substitutional yttrium on an tantalum site in a-Ta50N32O18 (site-averaged) was studied in PBEsol on r²SCAN geometries (remark: not checked against measurements; a learned potential made the glass; sites were chosen for an easy hop of the host's atom), where its ΔE‡ for the hop into a neighboring Ta vacancy equals 0.49 eV.
Within RPBE on r²SCAN geometries, B on Ta's site in amorphous Ta50C25N25 (mean over sites) (remark: not checked against measurements; a learned potential made the glass; sites were chosen for an easy hop of the host's atom) is found to have a ΔE‡ for the hop into a neighboring Ta vacancy of 1.00 eV.